First-principles data

Within r²SCAN+rVV10, Hf₀.₇₅Zr₀.₂₅O₂:Sr (Pca2₁, 3.12% cation-site substitution, 1.56% of O sites vacant for charge balance) (fully relaxed, one Hf₂₃Zr₈SrO₆₃ special quasirandom structure (SQS), single-domain, x_1 along the long axis and x_3 along P, with P referenced to fluorite) (remark: not checked against measurements) is found to have an elastic constant C44 of 92 GPa, an elastic constant C55 of 89 GPa and an elastic constant C66 of 124 GPa.
Within LDA, ZrO₂:B (Pca2₁, 12.5% cation-site substitution, 3.12% of O sites vacant for charge balance) (fully relaxed, one Zr₂₈B₄O₆₂ special quasirandom structure (SQS), single-domain, x_1 along the long axis and x_3 along P, with P referenced to fluorite) (remark: not checked against measurements; the polar phase is strongly distorted) is found to have an elastic constant C44 of 58 GPa, an elastic constant C55 of 61 GPa and an elastic constant C66 of 67 GPa.
Within LDA, polar orthorhombic (Pca21) HfO2 with Sc on 12.5% of the cation sites and F on 6.25% of the anion sites (stress-free, one quasi-random Hf28Sc4O60F4 cell, single domain, axis 1 the long one and 3 along the polarization as counted from fluorite) (remark: not checked against measurements) is found to have an elastic constant C44 of 90 GPa, an elastic constant C55 of 95 GPa and an elastic constant C66 of 131 GPa.
Within r²SCAN+rVV10, HfO₂:Ba (Pca2₁, 3.12% cation-site substitution, 1.56% of O sites vacant for charge balance) (single-domain (001) epitaxial film at +2% in-plane biaxial strain, single Hf₃₁BaO₆₃ SQS, 1 ∥ long axis, 3 ∥ polarization defined relative to the fluorite phase) (remark: not checked against measurements) is found to have an elastic constant C44 of 87 GPa, an elastic constant C55 of 69 GPa and an elastic constant C66 of 104 GPa.